DFT results

crystal, space group, theory, result
FrF3, P212121, r2SCAN meta-GGA, electron density of states mass 24 m_e; effective density of conduction states at 300 K 3e+21 per cm³; distance to the next conduction band 0.00 eV; hole mass 29 m_e; hole density of states mass 26 m_e; effective density of valence states at 300 K 3.4e+21 per cm³
NaPaSe₂S, Cmcm, r²SCAN+rVV10, mean electron mass 9.40 electron masses
Ru₂Pt, I4/mmm, r2SCAN meta-GGA, resistivity times mean free path along worst axis 10.7 ×10⁻¹⁶ Ω m²
Rb₄As₂O₇, C2, r2SCAN meta-GGA, mean electron mass 0.49 electron masses
Mg2Ag7Sn2Bi, Cmmm, HSE06 hybrid DFT, theoretical band gap 0.00 eV
Ba2Pt3Ga, Pmm2, r2SCAN meta-GGA, nearest neighbours (Pt–Ga) 2.44 Å; nearest neighbours (Pt–Pt) 2.61 Å; nearest neighbours (Ba–Pt) 3.29 Å
Mg₃In₄Sn, C2/m, r2SCAN meta-GGA, width of hyperbolic range 0.00 eV; mean interband ε2 from 800 to 2500 nm 50
CsPaPuO₆, Imma, HSE06 hybrid DFT, theoretical least direct gap 2.33 eV
Sc₄RhZn₂Al, R3̄m, r2SCAN meta-GGA, field gradient Vzz (Rh) 2.76 ×10²¹ V/m²; field gradient's asymmetry (Rh) 0.00; field gradient Vzz (Zn) 0.72 ×10²¹ V/m²; field gradient's asymmetry (Zn) 0.00; quadrupole coupling size (Zn) 2.13 MHz; highest NQR line (Zn) 0.638 MHz
YPdIn, Pnma, r2SCAN meta-GGA, "electrons per atom (filled shells, Y 4d) 1.9; band centre from the Fermi level (filled shells, Y 4d) -2.36 eV; electrons per atom (filled shells, Pd 4d) 9.3; band centre from the Fermi level (filled shells, Pd 4d) -3.49 eV; electrons per atom (filled shells, In 5s) 1.1; band centre from the Fermi level (filled shells, In 5s) -6.06 eV"
Mg₃ZnBi, P2₁/m, r2SCAN meta-GGA, elastic constant (C44) 17.1 GPa; elastic constant (C55) 17.1 GPa; elastic constant (C66) 14.1 GPa; elastic constant (C15) 3.7 GPa; elastic constant (C25) 0.8 GPa; elastic constant (C35) 8.4 GPa
BaZn2In2, I4/mmm, r2SCAN meta-GGA, mean Bader basin volume (Ba) 27.7 Å³; mean Bader basin volume (Zn) 21.9 Å³; mean Bader basin volume (In) 27.3 Å³
CsCu₂TaS₄, Ama2, r²SCAN+rVV10, energy above hull 0.0 meV/atom; cohesive energy 4.75 eV/atom; density 4.79 g/cm³; formation energy with spin-orbit coupling -1.035 eV/atom
C2H8Br2Si2, Pbca, r²SCAN+rVV10, hole mass (along a) 3.5 m_e; hole mass (along b) 4.2 m_e; hole mass (along c) 7.1 m_e
C₄H₈CuO₆, P1̄, r²SCAN+rVV10 shifted to the HSE06 gap, refractive index at 589 nm (at 4° from a) 1.57; refractive index at 589 nm (nearly perpendicular to the ab plane) 1.58; refractive index at 589 nm (at 15° from b) 1.62
PdPBr₃, C2/m, r²SCAN+rVV10, energy above hull 0.0 meV/atom; cohesive energy 2.92 eV/atom; density 4.21 g/cm³
Rb₂KInSb₂, Ibam, r²SCAN+rVV10, hole mass (along a) 0.94 m_e; hole mass (along c) 2.8 m_e; hole mass (along b) 7.6 m_e
Y₂NI₃, C2/m, r²SCAN+rVV10, "electrons per atom (filled shells, Y 4d) 1.5; band centre from the valence band top (filled shells, Y 4d) -2.03 eV; electrons per atom (filled shells, N 2p) 4.1; band centre from the valence band top (filled shells, N 2p) -1.38 eV; electrons per atom (filled shells, I 5p) 5.3; band centre from the valence band top (filled shells, I 5p) -2.06 eV"
ZrW4Mo5, P4/mmm, r2SCAN meta-GGA, colour CIELAB (L*) 81; colour CIELAB (a*) 3; colour CIELAB (b*) 5; colour CIELAB (C*) 6
TaCo₂B, P2₁/c, r2SCAN meta-GGA, states at the Fermi level per eV per atom of its element (Ta 5d) 0.27; states at the Fermi level per eV per atom of its element (Co 3d) 0.45; states at the Fermi level per eV per atom of its element (B 2p) 0.10
MgGa4Al, P-6m2, r2SCAN meta-GGA, field gradient Vzz (Mg) 0.51 ×10²¹ V/m²; field gradient's asymmetry (Mg) 0.00; quadrupole coupling size (Mg) 2.46 MHz; highest NQR line (Mg) 0.737 MHz; field gradient Vzz (Al) 0.74 ×10²¹ V/m²; field gradient's asymmetry (Al) 0.00
CaSb, P6₃/mmc, r²SCAN+rVV10, volume 32.0 Å³ per atom
Co₃Ni₄Ir, C2/m, r2SCAN meta-GGA, "sizes of spin moments (with spin-orbit coupling, Ni) 0.80 μB; sizes of spin moments (with spin-orbit coupling, Ir) 0.53 μB; net spin moment (with spin-orbit coupling) 8.95 μB per formula unit"
Tl₂FeP₂O₆, C2/m, r²SCAN+U, mean Bader basin volume (Tl) 24.5 Å³; mean Bader basin volume (Fe) 10.0 Å³; mean Bader basin volume (P) 5.3 Å³; mean Bader basin volume (O) 14.2 Å³